DFT results

Q: What does r2SCAN+rVV10 give for the etch step (*O)3Si(OSi(CH3)3) + HF(g) + NH3(g) → (*O)3SiF + NH3(g) + Si(CH3)3(OH)(g) (HF replacing OSi(CH3)3, with NH3 as the proton's relay) on a-SiO2 slab with a trimethylsilyloxy surface density of 2.1/nm² and a surface OH density of 2.1/nm² (reacting Si initially has O nearest neighbors at 1.59, 1.61, 1.65 and 1.65 Å and loses its bond to the one at 1.59 Å, 1.45 nm² cell) (remark: one patch of a glass that a learned potential made; one site of one small amorphous model)?
A: The highest occupied level of the slab relative to the vacuum level before reaction is -7.00 eV, the E_LUMO − E_vac of the slab before reaction is -1.40 eV, the slab HOMO energy vs. vacuum after reaction, with any gas-phase product removed is -7.17 eV and the vacuum-referenced energy of the slab's lowest unoccupied state after reaction and desorption of any volatile product is -1.48 eV.